[transition-state theory on rev-vdW-DF2//r2SCAN+rVV10] m-HfO2(-111) carrying 2.3 terminal OH/nm², 2.3 bridging OH/nm² and 2.3 H2O/nm², reaction O-H* + SiH3(NiPr2) → O-SiH3* + HNiPr2 (first ligand exchange), slab model with a 1.31 nm² lateral cell (remark: r2SCAN+rVV10 missed its lab check on barriers; a higher saddle may lie on the way; the products lie above the transition state): log10[k(100 °C)/s⁻¹], starting from the adsorbed state = 7.4, log10[k(200 °C)/s⁻¹], starting from the adsorbed state = 8.3, log10[k(300 °C)/s⁻¹], starting from the adsorbed state = 8.9, log10[k(400 °C)/s⁻¹], starting from the adsorbed state = 9.3
[rev-vdW-DF2 with HSE06 band edges] InAl3As4 [P-43m], Pb on In's site, an ordered alloy, with the pure elements as reservoirs (remark: not checked against measurements): E_form (E_F at midgap) = 1.29 eV, thermodynamically stable charge state at E_F = E_VBM + E_g/2 = 1 e
[PBEsol ΔSCF on r2SCAN+rVV10 geometries] ZrO2(-111) (monoclinic, hydroxylated, bridging OH at 4.5 nm⁻²), C atom (in C2H6Ga; bonded to 3 H and Ga; one of 2 alike) of the adsorbed product of the step O-H* + GaMe3 → O-GaMe2* + CH4, θ = 0.75 nm⁻² (remark: its lab check passed, but had no case like this; the product may have lower forms): C 1s core ionization energy (relative to the vacuum level of the surface with no adsorbate, calibrated using one experimental peak) = 288.46 eV
[HSE06 ΔSCF on r2SCAN geometries] a-InGaZnO (In:Ga:Zn = 1:3:6), In atom (neighbours O at 2.06, 2.07, 2.15, 2.17 and 2.62 Å; nearest metal Ga at 2.93 Å; 2.51 Å from the defect) at an O vacancy (charge +2; the missing O was bonded to 1 In, 1 Ga and 2 Zn; nearest metals Ga at 2.2 Å, Zn at 2.2 Å, Zn at 2.3 Å, In at 2.5 Å and Zn at 2.9 Å) (remark: not checked against measurements; a learned potential made the glass; without the cell's charged background, about 0.2 eV higher per unit of positive charge): In 3d binding energy relative to the average for indium in the defect-free film = 0.69 eV